1. FeIrZn in Imm2, #44: DFT-r2SCAN average Bader charge of Fe 0.63 e, average Bader charge of Ir -0.97 e, average Bader charge of Zn 0.34 e
2. Ga2AlAsTe3 in Cm, #8: DFT-HSE06 calculated energy band gap 0.84 eV
3. La5Ru19P12 in P-62m, #189: DFT-r2SCAN La 5d partial density of states at the Fermi level per eV per La atom 0.39, La 4f partial density of states at the Fermi level per eV per La atom 0.063, Ru 4d partial density of states at the Fermi level per eV per Ru atom 0.63, P 3p partial density of states at the Fermi level per eV per P atom 0.14
4. GdI2Cl in C2/m, #12: r2SCAN+rVV10 magnetic moment per atom 0.00 μB/atom
5. C22H19CuN3O5S in P1, #1: DFT-HSE06 calculated minimum direct band gap 3.27 eV
6. D022 TaPd3 in I4/mmm: DFT-r2SCAN R(450 nm) 56 %, R(550 nm) 53 %, R(633 nm) 53 %, R(650 nm) 53 %
7. Sr2Pd7Al12 in P-6, #174: DFT-r2SCAN average Bader charge of Sr 1.35 e, average Bader charge of Pd -2.74 e, average Bader charge of Al 1.38 e
8. Sr4Ir6O19 in I23, #197: DFT-r2SCAN bulk elastic modulus 112 GPa
9. HfRu5Ga4 in P4/mmm, #123: DFT-r2SCAN average Bader charge of Hf 1.58 e, average Bader charge of Ru -0.72 e, average Bader charge of Ga 0.51 e
10. TbTmGeI2 in P3m1, #156: r2SCAN+rVV10 (remark: 4f levels left out) formation energy relative to the convex hull 3 meV/atom, density 6.81 g/cc, formation energy per atom including spin-orbit coupling -1.408 eV/atom
11. Na3Mg2WO6 in C2/m: r2SCAN+U unsigned on-site spin magnetic moment (W, w/ SOC) 0.42 μ_B
12. AgMo6Se6 in C2/m, #12: r2SCAN+rVV10 NN Mo–Se separation 2.59 Å, NN Ag–Se separation 2.73 Å
13. Ba2Ag3Zn2 in Cmcm, #63: DFT-r2SCAN R(450 nm) 56 %, R(550 nm) 66 %, R(633 nm) 66 %, R(650 nm) 66 %
14. La5NiGa2 in Pbam, #55: DFT-r2SCAN Re εr at 633 nm wavelength -4.3, imaginary relative permittivity (2nk) at 633 nm 21
15. SiBrCl in Cc, #9: r2SCAN+rVV10 electron effective mass 0.47 m₀
16. Hf5MoZn4 in P4/mmm, #123: DFT-r2SCAN imaginary part of the dielectric constant due to interband transitions at 3 eV 17, imaginary part of the dielectric constant due to interband transitions at 5 eV 8.2